Simulation summary

Task: estimate the DFT-r2SCAN result for ScHfC2 (scandium hafnium carbide) [R-3m].
Answer: V/N 12.6 Å^3/atom

Task: estimate the r2SCAN+rVV10 result for ThSn2N [P4/nmm].
Answer: transport spin polarisation Pt (negative for minority spin) 0.00 %, root-mean-square band velocity at EF 4.69 10⁵ m/s, minimum directional plasma frequency 1.63 eV, resistivity–mean free path product 17.9 10⁻¹⁶ Ω m², ρλ along the best axis 12.9 10⁻¹⁶ Ω m² and ρλ figure of merit along the least favorable axis 78.8 10⁻¹⁶ Ω m²

Task: estimate the DFT-r2SCAN result for Ti3SiC3 [P63mc].
Answer: V/N 11.1 Å^3/atom

Q: What does DFT-r2SCAN give for CaOs6Si4 (calcium osmium silicide) [P-6m2]?
A: The mass per unit volume is 13.63 g/cc, the atomization energy per atom is 6.53 eV atom⁻¹ and the D(EF) is 0.299 per eV per atom.

Task: estimate the DFT-r2SCAN result for the (20-21) surface of Hf2ZnN [P63/mmc].
Answer: surface energy per unit area 1.84 J/m2

Q: What does r2SCAN+rVV10 give for TaNbTe6 (tantalum niobium telluride) [Amm2]?
A: The net spin moment is 0.00 Bohr magnetons per atom.

Q: What does r2SCAN+rVV10 give for Sn3Te2Se [P3m1]?
A: The V/N is 30.1 Å^3/atom.

Task: estimate the r2SCAN+D4 result for TmOCl [R-3m] (remark: 4f moments left out).
Answer: net spin moment 0.00 Bohr magnetons per atom

Q: What does DFT-r2SCAN give for Na2YO2F [P-3m1] (temperature: 300)?
A: The c-axis lattice thermal conductivity at 300 K from the Boltzmann transport equation with r2SCAN is 2.68 W/m-K.

Q: What does DFT-HSE06 give for Li2TiO3 [Immm]?
A: The electronic contribution to the dielectric constant is 4.47, the frequency of the lowest Γ-point optical mode is -190 cm-1 and the ω_max(Γ) with LO–TO splitting is 859 cm-1.

Task: estimate the linear response in r2SCAN result for BeHfTe (beryllium hafnium telluride) [Cmcm].
Answer: λe-ph 0.24

Q: What does r2SCANh give for MgZnIn4Ge2N8 [Pm]?
A: The electronic contribution to the dielectric constant is 5.77, the frequency of the lowest Γ-point optical mode is 93 cm-1 and the ω_max(Γ) with LO–TO splitting is 760 cm-1.

Task: estimate the DFT-r2SCAN result for intermetallic Ca2Tc6Zn7 [P31m].
Answer: calculated bandgap 0.00 eV

Task: estimate the DFT-r2SCAN result for Bi2Ti2O7 (bismuth titanium oxide) [Fd-3m].
Answer: mass per unit volume 7.56 g/cc, signed distance to the hull of all other phases (positive above) 56 meV per atom and atomization energy per atom 5.45 eV atom⁻¹

Task: estimate the r2SCAN+rVV10 result for Ag3Ru4Te8SBr [Pmn21].
Answer: formation energy -0.30 eV atom⁻¹

Task: estimate the r2SCAN+rVV10 result for TlSbAsO6 [P312].
Answer: plasma energy along the a direction 2.43 eV, b-axis plasma frequency 2.43 eV, c-axis plasma frequency 3.22 eV and largest plasma energy ħω_p along any direction 3.22 eV

Q: What does DFT-r2SCAN give for ScGe (scandium germanide) [Pnma]?
A: The mass per unit volume is 5.13 g/cc, the signed distance to the hull of all other phases (positive above) is 13 meV per atom, the atomization energy per atom is 4.84 eV atom⁻¹ and the D(EF) is 0.42 per eV per atom.

Task: estimate the r2SCAN+rVV10 result for Hg2In4O2SeS4Cl2 [Pm].
Answer: mass per unit volume 5.53 g/cc, signed distance to the hull of all other phases (positive above) 43 meV per atom and atomization energy per atom 3.34 eV atom⁻¹

Task: estimate the DFT-r2SCAN result for intermetallic CuHg [P213].
Answer: formation energy 0.21 eV atom⁻¹

Q: What does DFT-r2SCAN give for the KGeNbO5(10-1) surface [P21/c]?
A: The surface energy per unit area is 0.80 J/m2.

Q: What does r2SCAN, for the best-conducting or the mean polarisation give for Al20Si4P15 [Pmma] (remark: above a zero of ε1 at 1.02 eV that is too damped to count)?
A: The lowest plasmon energy for the most conductive or the average polarisation is 17.11 eV.

Task: estimate the a learned potential, harmonic, on a structure that the potential relaxed and DFT didn't result for VO2F [Cc].
Answer: minimum optical mode frequency at Γ from a machine-learning force field (MLFF, imaginary modes negative) 74 cm-1, maximum phonon frequency at Γ from a machine-learned interatomic potential (no NAC) 1027 cm-1, lowest cell-doubling zone-boundary phonon frequency (MLIP, imaginary modes shown as negative) 88 cm-1, largest imaginary phonon frequency from a machine-learning potential (given as negative, 0 if none) 0 cm-1, highest phonon wavenumber calculated with a machine-learning force field 1048 cm-1 and mean phonon frequency ⟨ω⟩ (MLIP) 406 cm-1

Experiment gives CuAlS2 (I-42d) a band gap of 3.5 eV (chalcopyrite).
Task: estimate the DD-r2SCANH with spin-orbit coupling result for chalcopyrite CuAlS2 [I-42d].
Answer: calculated bandgap 3.53 eV

Task: estimate the PBEsol, with independent particles result for Ta5AlSb2 (tantalum aluminum antimonide) [I4/mcm] (gap: HSE06).
Answer: film thickness required to reach an optical density of 3 at 193 nm 43 nm, real part of the film's complex refractive index at 193 nm 2.41 and film extinction coefficient at 193 nm 2.41